First-principles data

| Crystal | Symmetry | Case | Method | Remark | Result |
|---|---|---|---|---|---|
| adsorbate-free Ta(110) surface | - | ordered monolayer of the sulfonic acid C4H10O3S (R-SO3H → RSO3* + ½ H2, R = butyl) | BEEF-vdW on rev-vdW-DF2 geometries | not checked against measurements; a small difference, which magnifies errors | ΔE_rxn per additional molecule for a coverage change from 3.72 to 4.35 nm⁻² (exothermic if negative) -2.6 eV; ΔE_rxn per additional molecule for a coverage change from 4.35 to 5.21 nm⁻² (exothermic if negative) -0.9 eV |
| V_Al near the interfaces of Si3N4 on polar-terminated Al0.25Ga0.75N | - | interface 1, metal-polar (0001) surface of Al0.25Ga0.75N adjoining Si3N4: site 3.2 Å within Al0.25Ga0.75N, bonded to 4 N | hybrid DFT (HSE06) | one site in one model; the defect moves or rebonds away from this site; this method missed its lab check | disproportionation energy U_eff for 2 D^q → D^(q+1) + D^(q−1), q = -1 0.40 eV |
| decomposition of adsorbed SiH3Br to adsorbed SiH3 and adsorbed Br on silicon-terminated HfSi(210) (indexed with b < c < a) | - | - | optB88-vdW//rev-vdW-DF2 | the same calculation in rev-vdW-DF2 missed its lab check; it probably has a faster way to split | activation energy from the adsorbed reactant 0.40 eV; E_a,app (from the gas-phase reactant) -1.27 eV |
| O vacancy next to 2 substitutional N on 2 neighboring O sites, near the interface of amorphous HfO2 on amorphous InGaZn4O7 | - | 0.2 Å deep in a-HfO2, measured from interface 1 | TASK | one site in one model; the glass itself may hold the carrier; involves a charge at which two N have bonded as N2 or its anion; the defect moves or rebonds away from this site; its depth differs with its charge; the same calculation in HSE06 missed its lab check | (+6/+5) charge transition level above the VBM of amorphous InGaZn4O7 1.73 eV; (+5/0) charge transition level above the VBM of amorphous InGaZn4O7 1.63 eV |
| gaseous SnH(NMe2) | - | name: (dimethylamido)hydridotin | binary-encounter-Bethe (BEB) theory on Hartree-Fock orbitals with an ωB97M-V threshold | this method missed its lab check | peak electron-impact TICS 12.6 Å² |
| sixfold-coordinated site on ScF3(100) | - | reaction Sc(NMe2)* + F* + Ga(NMe2)3(g) → Sc(NMe2)2* + GaF(NMe2)2(g) at a top Sc atom (originally bonded to 6 F), 1.62 nm^2 surface supercell | rev-vdW-DF2//r²SCAN+rVV10 | not checked against measurements; a state may be metastable | reaction energy ΔE for taking up the ligand 0.68 eV |
| (0001) surface of fluorinated α-Al2O3, 10.2 F atoms/nm² | - | ligand transfer F* + Al(C2H5)3 → C2H5* + AlF(C2H5)2, which hands C2H5 to a top Al atom (originally bonded to 2 O and 2 F), 1.37 nm^2 surface supercell | r²SCAN+rVV10 | the starting site has a lower form | change in zero-point energy from the adsorbed state to the transition state -0.03 eV; ΔZPE of the transition state relative to the separated reactants 0.04 eV; zero-point energy correction to the pre-reaction adsorption energy 0.08 eV; ZPVE correction to ΔE_rxn (separated products relative to separated reactants) 0.02 eV |
| the reaction Ru(PhEt)* → Ru(cyclo[C(CH2CH2)CHCHCHCHCH])* + H* on Ru(10-15) precovered with 13.3 O per nm² | - | 1.35 nm² cell, PhEt: ethylbenzene | harmonic transition-state theory on rev-vdW-DF2 | this method missed its lab check on clean surfaces' barriers; the layer rearranges into a higher form than its reference, and a lower one may exist; the surface itself rearranges; the search may have missed a lower arrangement of the layer | common logarithm of the rate constant of the back reaction in s⁻¹ per site, at 300 °C and unit coverages 3.8 |
| reaction Al(hfac)* → Al* + hfac* on Al-terminated θ-CuAl2(001) precovered with 8.2 F per nm² | - | 1.83 nm² cell, hfac: hexafluoroacetylacetonate | optB88-vdW//rev-vdW-DF2 | the same calculation in rev-vdW-DF2 missed its lab check on clean surfaces' barriers; the surface itself rearranges; the barrier may be too high, as the path starts above the reactants' lowest state; the layer rearranges into a higher form than its reference, and a lower one may exist; may include a further rebuilding of the surface | activation energy from the adsorbed reactant 1.42 eV |
| TiSi (001) | Pnma | FeB type, b < c < a, 20.0 Å slab relaxed in a 1×1 surface cell, cleaved between planes 1.28 Å apart, Ti-terminated on both sides, Ti atom 2.46 Å beneath the outermost atom | DFT (r2SCAN) | - | outward displacement from the ideal bulk position -0.03 Å; magnitude of the lateral shift from the unrelaxed bulk position 0.01 Å; partial charge from Bader analysis 1.22 e; nearest Ti–Si separation 2.573 Å |
| reaction 2 Ni(CH2CHCH2)Cp(g) + 101/14 Al(CH3)3(g) → Ni2Al3(s) + 2 Al(CH3)2Cp(g) + 31/14 AlCp(g) + 11/14 H2(g) + 88/7 CH4(g) | - | - | ωB97M(2) with measured sublimation enthalpies and rev-vdW-DF2's formation energy of the solid | the same calculation in ωB97M-V missed its lab check | reaction enthalpy ΔH at T = 298 K -4.85 eV |
| fluorinated anatase TiO2(101) with an F coverage of 10.3 nm⁻² | - | reaction Ti(NH3)2* + 4 F* → Ti vacancy + TiF4(NH3)2(g) at a top Ti atom (originally bonded to 4 O and 2 F), 1.16 nm^2 surface supercell | RPBE//r²SCAN+rVV10 | not checked against measurements; a state may be metastable | energy to desorb the etch product 0.83 eV |
| reaction Ir(CH2CHCHCH2)(Cp)* → Ir(cyclo[CCHCHCHCH])(CH2CHCHCH2)* + H* on Ir(111) precovered with 5.6 CO per nm² | - | cell cross-section 1.61 nm^2 | harmonic transition-state theory on rev-vdW-DF2 | this method missed its lab check on clean surfaces' barriers; the barrier may be too low, as DFT didn't follow the whole path; may be too fast, as any rise to the separated fragments isn't counted | log10 k_fwd (s⁻¹) at 200 °C 11.0; log10 k_fwd (s⁻¹) at 300 °C 11.4; log10 k_fwd (s⁻¹) at 400 °C 11.6 |
| TaN | P$\bar{6}$m2, No. 187 | Au at the N position | DFT (r2SCAN) | - | q_Bader(Au) -1.15 e; μ(Au) 0.18 μB; relaxation volume ΔV_rel 19.4 Å^3; nearest Au–Ta separation 2.43 Å; nearest Au–N separation 2.97 Å |
| low-cristobalite SiO2(101) (single-silanol coverage: 4.9 nm⁻²) | - | band of the Si-O stretch of OH bonded to Si (mixed with the bend of OH bonded to Si; motion of the slab's own bonds; the lower in wavenumber of 2 such; 2 modes per cell) at the reacting site before the step O-H* + Ir(MeCp)(chd) → O-Ir(chd)* + MeCpH (chd = 1,3-cyclohexadiene), supercell cross-section 1.6 nm² | rev-vdW-DF2 | such values missed their lab check in r2SCAN+rVV10 | ω_harm (intensity-weighted mean) 879 cm⁻¹ |
| β-Ga2O3 | C2/m | pair made of sulfur replacing oxygen and a vacant gallium site (S_O–Va_Ga), with the Ga site 4-coordinated by O (⟨d⟩ = 1.84 Å) and the O site 3-coordinated by Ga (⟨d⟩ = 1.87 Å), net spin moment 0 μ_B at q = +3, 1 μ_B at q = +2 | hybrid DFT (HSE06) | it has rearranged away from the named sites; the same atoms are lower as another defect; one charge is never the lowest (negative U); one vibration describes it poorly; the host also self-traps holes; such barriers missed their lab check, and real ones can be far lower | classical barrier for hole capture at charge state +2 (configuration-coordinate diagram) 0.65 eV |
| hydroxylated monoclinic HfO2(-111), with 2.3 terminal OH and 2.3 bridging OH per nm² | - | surface Hf atom (bonded to 6 O, and to Br of the adsorbate; 1.8 Å below the adsorbate-free surface's top heavy atom) beside the adsorbed product of the step O-HfBr3* + H2O → O-HfBr2(OH)* + HBr (earlier: HfBr4 binds at O-H and loses Br as HBr), coverage 0.76 per nm² | HSE06 ΔSCF on r²SCAN+rVV10 geometries | its lab check passed, but had no case like this; its calibration, in a metal, may not carry over; the product may have lower forms; less sure for a transition metal in a compound | E_B(Hf 4f7/2) (adsorbate-free surface E_vac = 0, calibrated to one experimental line) 21.45 eV |
| Ni2Si | Pnma | free-standing [010] NW (diameter 0.57 nm), wire stoichiometry Ni6Si3, 9 atoms in the 1D unit cell | DFT (r2SCAN) | magnetic here, unlike the bulk, perhaps spuriously; functionals differ widely on its moments; another spin state competes | density of states at the Fermi level 0.494 states/(eV atom) |
| adsorbate-free Si(111) (2×2) surface with adatoms and rest atoms | - | surface Si atom (bonded to 3 Si, and to Cl of the adsorbate; 0.3 Å above the adsorbate-free surface's top heavy atom) beside reacted BCl3 (split into BCl2 (on Si) and Cl (on Si)), surface coverage 0.65 nm⁻² | HSE06 ΔSCF on r²SCAN+rVV10 geometries | its lab check passed, but had no case like this; the real surface's full reconstruction is left out; other products may be lower | E_B(Si 2p3/2) (adsorbate-free surface E_vac = 0, calibrated to one experimental line) 105.35 eV; Si 2p3/2 binding energy shift relative to the substrate peak 1.24 eV |
| a-Si:H with C_H = 10 at.% (simulation cell: H12Si108) | - | reaction Si-Si + CH3OH → Si-OCH3 + H-Si of one molecule with one Si-Si bond, at one 2.43 Å bond picked for a low product, with the attacked Si bonded to 4 Si, and the leaving Si to 4 Si at angles of 62°, 91° and 119° to the bond | rev-vdW-DF2 on r²SCAN+rVV10 geometries | not checked against measurements; a learned potential made the glass; some cells of the glass have a lower form | energy of the pre-reaction complex relative to the gas-phase molecule and the bare glass 1.50 eV |
| GaN | - | pair made of lithium replacing gallium and scandium replacing gallium (Li_Ga–Sc_Ga), charge -1, spin 1/2, about C1 symmetry, nucleus: N with 4 Ga at 1.95 to 1.96 Å, 2.99 Å from the atom with the most spin | r²SCAN on HSE06 geometries | in a test radical the isotropic part was over 25% off the all-electron value | isotropic part of the nitrogen-14 hyperfine tensor 4.79 MHz; axial part b of the ¹⁴N hyperfine interaction (A∥ = a_iso + 2b) 2.84 MHz |
| monoclinic As2Se3 | - | interstitial aluminum (Al_i) | hybrid DFT (HSE06) | - | nearest-neighbour Al–Se distance, charge state -1 2.36 Å |
| F on O's site in amorphous In-Ga-Zn oxide (In:Ga:Zn = 4:2:3) | - | mean over sites | HSE06 (relaxed in HSE06) + transition-state theory with r²SCAN prefactors | a learned potential made the glass; not checked against measurements; a lower hop is often missed; one hop doesn't show how mobile it is | log₁₀(k/s⁻¹) for the lowest-barrier F hop to another site, q = +1, 100 °C -9.3; log₁₀(k/s⁻¹) for the lowest-barrier F hop to another site, q = +1, 250 °C -2.9; log₁₀(k/s⁻¹) for the lowest-barrier F hop to another site, q = +1, 400 °C 0.7 |
| layered hexagonal GaN alloyed with Mg and Hf (8.33% and 8.33% of the cation sublattice, respectively), flat layers imposed | - | pinned to the wurtzite polymorph's (0001) surface mesh, biaxial in-plane strain of +2%, cation disorder from a single Ga40Mg4Hf4N48 SQS | DFT (r2SCAN) | not checked against measurements | relative energy with respect to the wurtzite film 345.7 meV per formula unit |
| reaction MoH2Cp2* → MoH2(Cp)* + (Cp)* on Mo(110) precovered with 11.4 NH per nm² | - | cell cross-section 1.75 nm^2 | rev-vdW-DF2 | this method missed its lab check on clean surfaces' barriers; the clean surface was searched harder than the layer; it binds differently on the clean surface | transition-state destabilization relative to the clean surface, both energies referenced to the gas (positive = less stable) 5.36 eV |
| a-Ga-Zn-O (cation ratio Ga:Zn = 2:1) | - | O atom (bonded to 1 Ga and 2 Zn; 3.25 Å from the defect) at an O vacancy with one H 2.8 Å away (charge -1; as H on metal; the missing O was bonded to 2 Ga and 1 Zn; the metals nearest to the vacant site are Ga at 1.5 Å, Ga at 1.5 Å, Zn at 2.6 Å, Ga at 3.5 Å and Zn at 3.5 Å) | DFT (r2SCAN) | such values missed their lab check; a learned potential made the glass; metals trap two of the electrons | ¹⁷O QCC (C_Q) 5.52 MHz; asymmetry η_Q of the quadrupole coupling tensor 0.54 |
| dissociation of adsorbed CH3F into adsorbed CH3 and F on Co(0001) | - | - | RPBE//rev-vdW-DF2 | the barrier may be too low, as DFT didn't follow the whole path; the reactant is unbound in this method, so this means little | activation energy from the adsorbed reactant 1.15 eV |
| MgO | Fm-3m | cleavage along the (111) plane, cleaved between atomic layers 1.21 Å apart, one surface O-terminated and the other Mg-terminated | DFT (r2SCAN) | - | unrelaxed E_sep (opening δ = 0.15 Å) 0.254 J/m²; unrelaxed E_sep (opening δ = 0.3 Å) 0.934 J/m²; unrelaxed E_sep (opening δ = 0.45 Å) 1.919 J/m²; unrelaxed E_sep (opening δ = 0.6 Å) 3.101 J/m²; unrelaxed E_sep (opening δ = 0.8 Å) 4.820 J/m²; unrelaxed E_sep (opening δ = 1.05 Å) 6.949 J/m² |
| HfSiO4 | I41/amd | La on Hf's site next to interstitial H, charge 0, C1 symmetry, local vibrational mode: the 3rd highest of 4, in a phonon gap | DFT (r2SCAN) | - | fractional contribution to the kinetic energy of the mode from one oxygen atom located 0.99 Å from the defect hydrogen 0.42; fractional contribution of the defect's hydrogen atom to the kinetic energy of the mode 0.28; fraction of the mode's kinetic energy on a nearby Si atom 0.21; angle of the mode eigenvector to the crystallographic c axis at the defect's hydrogen atom 39 degrees |
| a-In–Ga–Zn–O with cation ratio In:Ga:Zn = 1:4:1 | - | Zn atom (bonded to 4 O; 3.64 Å from the defect) at an O vacancy (charge +2; the missing O was bonded to 2 Ga and 1 Zn; nearest metals Zn at 2.0 Å, Ga at 2.4 Å, Ga at 3.0 Å, Zn at 3.5 Å and In at 3.6 Å) | HSE06 on r²SCAN geometries | such values missed their lab check; a learned potential made the glass | zinc-67 quadrupolar coupling C_Q 40.3 MHz |
| monoclinic ZrO2 | - | osmium replacing zirconium (Os_Zr), charge -3, spin 1/2, about C1 symmetry, nucleus: O with 1 Os at 2.01 Å and 3 Zr at 2.09 to 2.24 Å, 2.01 Å from the atom with the most spin | r²SCAN on HSE06 geometries | this charge is never the stable one; the sign means little, as η is near 1 | ¹⁷O C_Q 1.79 MHz |
| amorphous In-Ga-Zn oxide (In:Ga:Zn = 2:3:1) | - | O atom (bonded to 2 Ga and 1 Zn; 3.50 Å from the defect) at interstitial H (charge -1; as a hydroxyl; nearest metals Ga at 2.5 Å, In at 2.7 Å, Ga at 2.9 Å, In at 2.9 Å and Ga at 3.1 Å) | DFT (r2SCAN) | not checked against measurements; a learned potential made the glass; metals trap two of the electrons, and in HSE06 such forms are almost never as stable as charge +1; without the cell's charged background, about 0.2 eV higher per unit of positive charge; with the core hole its sign may differ | initial-state oxygen 1s core-electron binding energy minus its mean value in the film without defects -0.04 eV; O 1s BE shift (initial state only, same atom, defective minus pristine) -0.04 eV |